Calculated properties

According to r²SCAN+rVV10, an orthorhombic (Pca2_1) ZrO2(001) ferroelectric capacitor with Mo(110) electrodes at zero bias (8 cation planes thick, bcc Mo strained to fit the film, abrupt single-domain model, polarization counted from cubic fluorite, with 1 O added for each outermost cation at its top interface, polarized toward the top interface, at the interface that the polarization points toward) (remark: not checked against measurements) has an areal density of contacts from the film's O to the electrode's Mo of 31.3 per nm², a shortest length of contacts from the film's O to the electrode's Mo of 2.05 Å, a mean length of contacts from the film's O to the electrode's Mo of 2.20 Å, an areal density of contacts from the film's Zr to the electrode's Mo of 27.5 per nm², a shortest length of contacts from the film's Zr to the electrode's Mo of 2.94 Å and a mean length of contacts from the film's Zr to the electrode's Mo of 3.39 Å.
According to ωB97M-V/C-PCM//B3LYP-D4, the reaction Si(OSiH3)(OH)F-OSiH3 + HF + H3PO4 (aq, Si-O cleavage, SiO2 cluster model) (associative mechanism, 3 additional explicit waters, preformed etchant complex at 1 mol/L) (remark: this method missed its lab check; a structure keeps a stray imaginary mode) has a Gibbs energy of the first intermediate relative to the separated reactants (adduct, 25 °C) of 29.4 kJ/mol.
According to r²SCAN+rVV10//rev-vdW-DF2, MoO2Br2* → MoO2Br* + Br* on Mo-precovered, Si-terminated Mo3Si(110) (17.7 Mo/nm²) (A = 1.35 nm²) (remark: the same calculation in rev-vdW-DF2 missed its lab check on clean surfaces' barriers) has an energy of the transition state relative to the gas-phase reactant of -8.24 eV.
According to rev-vdW-DF2, the band of the symmetric C-H stretch of CH3 bonded to Si (one mode per cell) at the reacting site after the step SiMe3* → SiMe2* + Me* (earlier: SiMe3(NMe2) dissociates at its bond to NMe2) on bare Ru(0001) (1.0 nm² cell) (remark: such values missed their lab check in r2SCAN+rVV10; the product may have lower forms) has a harmonic wavenumber of 2921 cm-1.
At the ωB97X-D3(BJ) level, the gas-phase oxidative addition of CH4 to MoBr4 to form MoH(CH3)Br4 shows a Hirshfeld charge on the Mo in the product of 0.54 e.
According to ωB97X-D3(BJ), the transition state of the gas-phase protolysis Rh(CH2CHCHCH2)Cp + PH3 → Rh(CH2CHCHCH2)(PH2) + CpH (singlet-state reaction) has a H-C distance (forming bond) of 1.37 Å and a H-C Mayer bond order (forming bond) of 0.46.
At the DFT-PBEsol level, the band of the symmetric C-H stretch of CH2 bonded to two C (mixed with the symmetric C-H stretch of CH3 bonded to C; one mode per cell) at the reacting site after the step O-H* + O-Si(nPr)Cl2* → (O)2Si(nPr)Cl* + HCl (earlier: Si(nPr)Cl3 binds at O-H and loses Cl as HCl) on amorphous SiO2 with 4.1 OH per nm² (1.5 nm² cell) (remark: one small patch, and a learned potential made the glass; the product may have lower forms) shows a mean length of the stretching bonds of 1.106 Å.
At the BEEF-vdW on rev-vdW-DF2 geometries level, an ordered monolayer of the carboxylic acid C13H10O2 (R-COOH → RCOO* + ½ H2, R = biphenyl-4-yl) on pristine Co(0001) (surface density 3.17 molecules per nm², 1 in each cell) (remark: not checked against measurements) shows a reaction energy per molecule (from the uncoated surface and the gas, negative if favourable) of -1.15 eV and a work function of the uncoated surface of 5.14 eV.
According to rev-vdW-DF2, a single Nb adatom on a free monolayer of MoS2, with one top S in 16 missing (unreacted with the surface) (remark: the same calculation in r2SCAN+rVV10 missed its lab check; the program warned about an electronic state) has a binding energy against the free atom (positive if bound) of 5.90 eV.
At the PW6B95-D3(BJ)//ωB97X-D3(BJ) level, the pre-reactive complex for gas-phase ligand exchange between ReF6 and AlCl3 to form ReClF5 and AlCl2F (doublet state) (remark: not checked against measurements; strong spin-orbit coupling is left out) shows an enthalpy at 298 K relative to the separated reactants of -44.1 kJ/mol.
At the PBE0-D3(BJ)//ωB97X-D3(BJ) level, the insertion channel of the gas-phase SiF2 + WBr5 reaction leading to W(SiBrF2)Br4 (remark: the same calculation in ωB97M-V missed its lab check on transition metals' reaction enthalpies; strong spin-orbit coupling is left out; an atom bridges the metal and another atom in the product) shows a reaction enthalpy at 298 K of -166.0 kJ/mol.
At the r²SCAN+rVV10 on rev-vdW-DF2 geometries level, an ordered monolayer of the phosphonic acid C7H9O3P (R-PO(OH)2 → RPO3H* + ½ H2, R = benzyl) on bare Au(111) (3.43 molecules per nm², 1 per cell) (remark: this kind of calculation missed its lab check; such changes were mostly too negative; without the herringbone reconstruction) shows a change in work function on coating of -0.68 eV.
According to DFT-r2SCAN, an added Sb atom in titanium monosilicide (Pnma) (occupying a Si site after displacing its Si atom) has a Bader charge of Sb of -1.13 e, a magnetic moment of Sb of 0 μB, a relaxation volume of 28.2 Å³, a shortest Sb-Si distance of 2.60 Å and a shortest Sb-Ti distance of 2.63 Å.
At the transition-state theory with Eckart tunneling on ωB97M-V//ωB97X-D3(BJ) level, the abstraction reaction Al(C2H5)3 + Br → Al(C2H4)(C2H5)2 + HBr in the gas phase (remark: overstated, as the saddle lies below the reactants; the pair may be trapped as a complex) shows a log10 of the reaction probability per collision (100 °C, high-pressure limit) of -3.7, a log10 of the reaction probability per collision (200 °C, high-pressure limit) of -3.6, a log10 of the reaction probability per collision (300 °C, high-pressure limit) of -3.5 and a log10 of the reaction probability per collision (400 °C, high-pressure limit) of -3.4.
According to PW6B95-D3(BJ)//ωB97X-D3(BJ), the reactant complex of the gas-phase ligand exchange MoO2(acac)2 + Zn(C2H5)2 → MoO2(C2H5)(acac) + Zn(C2H5)(acac) (singlet; acac: acetylacetonate) (remark: not checked against measurements) has an enthalpy at 298 K relative to the separated reactants of -56.2 kJ/mol.
According to HSE06 ΔSCF on r²SCAN+rVV10 geometries, an O atom (bonded to C and Hf; O-C 1.41 Å, O-Hf 1.99 Å; one of 2 alike) of intact adsorbed Hf(OiPr)4 on amorphous Al2O3 surface at a coverage of 7.2 OH per nm² (coverage 0.45 × 10¹⁴ cm⁻²) (remark: its lab check passed, but had no case like this; one small patch, and a learned potential made the glass; the surface is metastable, as it has a lower form) has a core-level O 1s binding energy (from the vacuum level of the adsorbate-free surface, calibrated to one measured line) of 535.24 eV and a core-level O 1s binding-energy shift (relative to the substrate's own line) of -0.75 eV.
At the DFT-r2SCAN level, substitutional hydrogen on an oxygen site, H_O, in amorphous indium tungsten zinc oxide (In:W:Zn = 3:1:2) (0 charge state, H–Zn and H–In bond lengths 1.68 and 2.04 Å, shortest H···O distance 2.61 Å) (remark: a learned potential made the glass) shows a Bader charge of H of -0.46 e.
At the DFT-HSE06 level, an O vacancy with added N near the SiO2/GaN(1-100) interface (0.7 angstroms inside the SiO2 (amorphous) from interface 1) (remark: one site in one model; the defect moves or rebonds away from this site; includes a wider rearrangement of the stack; this method missed its lab check) shows a transition level above valence band of GaN (+2/+1) of 0.17 eV and a transition level above valence band of GaN (+1/0) of 0.35 eV.
At the r²SCAN on HSE06 geometries level, the F–N complex (F(O)–N(O)) in hafnium silicate (I41/amd) (charge +1, spin 1/2, about Cs symmetry, nucleus: O with 1 Si at 1.62 Å and 2 Hf at 2.12 to 2.27 Å, 2.85 Å from the atom with the most spin, mean of 2 alike) (remark: in a test radical the isotropic part was over 25% off the all-electron value) shows an isotropic ¹⁷O hyperfine coupling a of -2.46 MHz and an axial ¹⁷O hyperfine coupling b (A∥ = a + 2b) of -2.86 MHz.
According to optB88-vdW//rev-vdW-DF2, SiH2I2(ads) → SiHI2(ads) + H(ads) on iPr-amd-precovered (1.3 nm⁻²) Ni/Si-terminated NiSi(111) (1.54 nm² cell, iPr-amd: N,N'-diisopropylacetamidinate) (remark: the same calculation in rev-vdW-DF2 missed its lab check on clean surfaces' barriers; an adsorbed state may be short-lived) has an activation barrier from the adsorbed reactant of 0.24 eV.
According to ωB97X-D3(BJ), gas-phase ligand exchange between PtF6 and BCl3 to form PtClF5 and BCl2F has a Pt-Cl distance (new bond in the first product) of 2.23 Å, a Pt-Cl Mayer bond order (new bond in the first product) of 0.96, a Hirshfeld charge on the Pt in the first product of 0.91 e, a B-F distance (new bond in the second product) of 1.32 Å, a B-F Mayer bond order (new bond in the second product) of 1.27 and a Hirshfeld charge on the B in the second product of 0.25 e.
According to DLPNO-CCSD(T)/CBS//B3LYP-D4 plus ωB97M-V/SMD solvation, the aqueous cleavage of the Si-Br bond of Si(SiH3)3-Br (a cluster model of silicon after a halogen's etch) by HF (3 further explicit waters, etchant at 1 mol/L, associative path) (remark: this method missed its lab check; no saddle was found, so a constrained structure stands in for it) has a Gibbs energy of the second transition state relative to the separated reactants (Si-Br breaks, 25 °C) of 13.0 kJ/mol.
At the DD-r²SCAN + one-dimensional multiphonon theory with HSE06 coupling level, Tc on Ti's site in rutile TiO2 (P42/mnm) (net spin 0 μB at charge +3 and 1 μB at charge +2) (remark: depends on the cell's size; other routes probably dominate; such values missed their lab check badly, and real capture can be far faster) shows a direct multiphonon capture cross-section at 300 K (electron capture at charge +3) of 4.6e-21 cm².
According to harmonic transition-state theory on rev-vdW-DF2, the reaction N2H4* → NH2NH* + H* on Mo(110) precovered with 2.3 acac per nm² (1.75 nm² cell, acac: acetylacetonate) (remark: this method missed its lab check on clean surfaces' barriers; the layer has a lower arrangement that the search missed) has a log10 of the forward rate constant in s⁻¹ (200 °C) of 4.8, a log10 of the forward rate constant in s⁻¹ (300 °C) of 6.3, a log10 of the forward rate constant in s⁻¹ (400 °C) of 7.4 and a log10 of the backward rate constant in s⁻¹ (300 °C, per site at unit coverages) of -2.0.